HSEsol gives hexagonal Zr3Ti3CoSe2 [P-62m] an incompressibility of 154 GPa.
GGA-PBEsol gives tetragonal CrAl4 [I4/m] an incompressibility of 119 GPa.
PET-OMat-S (machine-learned potential) predicts that triclinic VNi4Ga [P-1] has an incompressibility of 181 GPa.
PET-OMat-S (machine-learned potential) gives Zn3Al3AsP2S3 [Cm] an incompressibility of 71 GPa.
PET-OMat-S (machine-learned potential) gives monoclinic Sc6TeS4 [C2/m] an incompressibility of 79 GPa.
SevenNet-0 (machine-learned potential) predicts that Ti9InGa2N3 [P-3m1] has an incompressibility of 148 GPa.
PET-OMat-S (machine-learned potential) gives orthorhombic Ti4Fe2As3 [Amm2] an incompressibility of 142 GPa.
GGA-PBEsol gives tetragonal AuPO4 [I-4] an incompressibility of 61 GPa.
SevenNet-0 (machine-learned potential) gives tetragonal Pu4O4ICl3 [I4mm] an incompressibility of 28 GPa.
r²SCAN gives cubic Co3PtAl4 [Im-3m] an incompressibility of 180 GPa.
HSE gives cubic Ba2UNiO6 [Fm-3m] an incompressibility of 123 GPa.
rVV10 gives trigonal AlB2N2P [P3m1] an incompressibility of 88 GPa.
PBEsol0 predicts that cubic ordered Mg0.75Cd0.25S [P-43m] has an incompressibility of 63 GPa.
PET-MAD-S 1.6 (machine-learned potential) predicts that Sr2Pd2SiGe5 [Amm2] has an incompressibility of 75 GPa.
GGA-PBEsol gives InGaAs2 [P4/mmm] an incompressibility of 76 GPa.
MACE-MPA-0 (machine-learned potential) gives monoclinic CoNiAgSb4 [C2/m] an incompressibility of 78 GPa.